When BeZr6Cl12 [No. 2] is calculated with r²SCAN, the atomic volume is 27.5 Å³/atom. When TaCuSi [No. 139] is calculated with r²SCAN, the shear elastic modulus is 107 GPa and the Young's modulus E is 275 GPa. When calcite-type ScBO3 is calculated with fully quasi-harmonic phonons in HSE06 (with r2SCAN's k-mesh correction), the full-QHA orientation-averaged linear expansion coefficient α_L at 300 K with the HSE06 hybrid functional is 5.2 10⁻⁶/K. Measurements on it find a linear thermal expansion coefficient of 9.72 10⁻⁶/K (calcite type, along c, 298 K). When Mg3N2 [No. 60] (temperature: 300) is calculated with r²SCAN, the phonon thermal conductivity κ_ph in the direction where it is highest, from the Boltzmann equation with r2SCAN at 300 K is 10.68 W/(m K), the directionally averaged lattice thermal conductivity κ_l at 300 K for a monoisotopic composition (Peierls–Boltzmann equation, r2SCAN) is 10.66 W/(m K), the 4ph scattering rate Γ_4ph normalised by the total rate for heat-carrying modes at 300 K (BTE with r2SCAN force constants) is 2.7 %, the phonon mean free path at 50% cumulative lattice thermal conductivity at 300 K (BTE, r2SCAN) is 33.7 nm, the a-axis lattice thermal conductivity at 300 K (r2SCAN, phonon BTE) is 9.88 W/(m K) and the lattice thermal conductivity along the b axis at 300 K (BTE, r2SCAN) is 10.68 W/(m K).